Computed values

According to HSE06, a (11-20)-oriented GeSe3Sn2 surface (space group P3m1) (d_slab = 8.2 Å) has a calculated E_g^dir of 1.498 eV.